Computed values

Within r2SCAN+SOC, a P dopant on a Bi site in Hf6VBi2 in No. 157 (1-in-6 replacement) is found to have a mean density of states in a window of roughly ±0.4 eV centred on EF of 0.728 states/eV per atom.

A neutral vacant S site (next to 5 Ba and 1 Sn) in Ba3SnS4 in No. 25 (supercell of 32 atoms) was studied in DFT-r2SCAN, where its computed largest spacing between adjacent energy levels near the Fermi level equals 0.985 eV and its computed energy gap between occupied and unoccupied states equals 0.000 eV.

Within DFT-HSE06, the (110) surface of HgGeSb2 in I-42d (11.2 Å film) is found to have a conduction band minimum below the vacuum level of 4.27 eV.

Pt3Au2(0001) surface in No. 166 (11.6 Å thick layer) was studied in DFT-r2SCAN, where its average distance from each atom to its closest neighbor equals 2.815 angstrom, its film thickness (nucleus to nucleus) equals 9.497 angstrom and its closest atom–atom distance equals 2.815 angstrom.